MgSnAsP in #9; r2SCAN+rVV10; average on-site force constant of Mg 99 N/m; average on-site force constant of Sn 178 N/m; average on-site force constant of As 144 N/m; average on-site force constant of P 153 N/m
YNi2 in #227; r²SCAN; average on-site force constant of Y 114 N/m; average on-site force constant of Ni 108 N/m
Zn4MnSe4S in #44; r²SCAN; average on-site force constant of Zn 100 N/m; average on-site force constant of Mn 108 N/m; average on-site force constant of Se 138 N/m; average on-site force constant of S 134 N/m
Ag2HgGeTe4 in #82; r2SCAN+rVV10; average on-site force constant of Ag 53 N/m; average on-site force constant of Hg 64 N/m; average on-site force constant of Ge 148 N/m; average on-site force constant of Te 109 N/m
CH10AlFN2O6P2 in #63; r2SCAN+rVV10; average on-site force constant of N 988 N/m; average on-site force constant of H 242 N/m; average on-site force constant of Al 332 N/m; average on-site force constant of C 695 N/m; average on-site force constant of P 984 N/m; average on-site force constant of O 362 N/m
BiPtSe in #198; r²SCAN; average on-site force constant of Bi 145 N/m; average on-site force constant of Pt 125 N/m; average on-site force constant of Se 100 N/m
CaIn2As2 in #166; r2SCAN+rVV10; average on-site force constant of Ca 64 N/m; average on-site force constant of In 112 N/m; average on-site force constant of As 116 N/m
CuCrF6 in #148; r2SCAN+U; average on-site force constant of Cu 322 N/m; average on-site force constant of Cr 435 N/m; average on-site force constant of F 137 N/m
Mn3Ga2O8 in #12; r2SCAN+U; average on-site force constant of Mn 397 N/m; average on-site force constant of Ga 282 N/m; average on-site force constant of O 241 N/m
Al2CrS4 in #82; r²SCAN; average on-site force constant of Al 208 N/m; average on-site force constant of Cr 109 N/m; average on-site force constant of S 153 N/m
K2SiP2 in Ibam; r2SCAN+rVV10; average on-site force constant of K 32 N/m; average on-site force constant of Si 231 N/m; average on-site force constant of P 141 N/m
Tl2CS3 in C2/c; r2SCAN+rVV10; average on-site force constant of Tl 28 N/m; average on-site force constant of C 376 N/m; average on-site force constant of S 171 N/m
Mn3SiS2F6 in C2; r2SCAN+U; average on-site force constant of Mn 101 N/m; average on-site force constant of Si 594 N/m; average on-site force constant of S 137 N/m; average on-site force constant of F 174 N/m
Sc4Ir7Ge6 in Im-3m; r²SCAN; average on-site force constant of Sc 96 N/m; average on-site force constant of Ir 217 N/m; average on-site force constant of Ge 196 N/m
Ga8As7P in F-43m; r²SCAN; average on-site force constant of Ga 155 N/m; average on-site force constant of As 184 N/m; average on-site force constant of P 179 N/m
AgGeF5 in #15; r²SCAN; average on-site force constant of Ag 49 N/m; average on-site force constant of Ge 582 N/m; average on-site force constant of F 159 N/m
SbBO3 in #14; r2SCAN+rVV10; average on-site force constant of Sb 295 N/m; average on-site force constant of B 602 N/m; average on-site force constant of O 320 N/m
K4Fe2O5 in P21/c; r2SCAN+U; average on-site force constant of K 52 N/m; average on-site force constant of Fe 329 N/m; average on-site force constant of O 159 N/m
Sr8Fe2Ru2O13 in #12; r2SCAN+U; average on-site force constant of Sr 117 N/m; average on-site force constant of Fe 281 N/m; average on-site force constant of Ru 339 N/m; average on-site force constant of O 153 N/m
Rb2MoO2S2 in #15; r2SCAN+rVV10; average on-site force constant of Rb 36 N/m; average on-site force constant of Mo 750 N/m; average on-site force constant of O 250 N/m; average on-site force constant of S 134 N/m
Ga(SO4)F in C2/c; r²SCAN; average on-site force constant of Ga 303 N/m; average on-site force constant of S 1271 N/m; average on-site force constant of O 396 N/m; average on-site force constant of F 148 N/m
Cu2HgGeTe2Se2 in #5; r2SCAN+rVV10; average on-site force constant of Cu 68 N/m; average on-site force constant of Hg 64 N/m; average on-site force constant of Ge 164 N/m; average on-site force constant of Te 127 N/m; average on-site force constant of Se 126 N/m
MgNiGe in Pnma; r²SCAN; average on-site force constant of Mg 74 N/m; average on-site force constant of Ni 107 N/m; average on-site force constant of Ge 151 N/m
Ba3SrMg4F16 in #8; r²SCAN; average on-site force constant of Ba 118 N/m; average on-site force constant of Sr 101 N/m; average on-site force constant of Mg 203 N/m; average on-site force constant of F 96 N/m
BiMnO(AsO4) in P-1; r2SCAN+U; average on-site force constant of Bi 223 N/m; average on-site force constant of Mn 133 N/m; average on-site force constant of As 758 N/m; average on-site force constant of O 226 N/m
CuMgRhO4 in #74; r²SCAN; average on-site force constant of Cu 253 N/m; average on-site force constant of Mg 173 N/m; average on-site force constant of Rh 537 N/m; average on-site force constant of O 207 N/m
Ca4(CN2)N2 in #62; r²SCAN; average on-site force constant of Ca 127 N/m; average on-site force constant of C 828 N/m; average on-site force constant of N 291 N/m
La2OTe2 in #72; r2SCAN+rVV10; average on-site force constant of La 118 N/m; average on-site force constant of O 99 N/m; average on-site force constant of Te 76 N/m
Zn4P6N12S in #217; r²SCAN; average on-site force constant of Zn 149 N/m; average on-site force constant of P 786 N/m; average on-site force constant of N 461 N/m; average on-site force constant of S 144 N/m
Fe2P-type BaI2; r2SCAN+rVV10; average on-site force constant of Ba 48 N/m; average on-site force constant of I 41 N/m
Hg4TeS3 in #31; r2SCAN+rVV10; average on-site force constant of Hg 65 N/m; average on-site force constant of Te 110 N/m; average on-site force constant of S 108 N/m
Zn2Co3O8 in #2; r2SCAN+U; average on-site force constant of Zn 141 N/m; average on-site force constant of Co 545 N/m; average on-site force constant of O 251 N/m